DFT results

Formula & System & Method & Remark & Initial-state O 1s core-level binding energy shift relative to the O average in the defect-free film [eV] & Change in the atom's initial-state O 1s binding energy on introducing the defect [eV] \\
\hline
a-InGaZnO4 (cooling rate 270 K/ps) & O atom (bonded to 2 In and 2 Zn; 3.65 Å from the defect) at interstitial H (charge +1; as a hydroxyl; nearest metals In at 2.7 Å, Zn at 2.8 Å, In at 2.8 Å, In at 3.1 Å and In at 3.1 Å) & DFT (r2SCAN) & not checked against measurements; a learned potential made the glass; includes a lasting rearrangement of the glass; without the cell's charged background, about 0.2 eV higher per unit of positive charge; with the core hole its sign may differ & -0.07 & 0.01 \\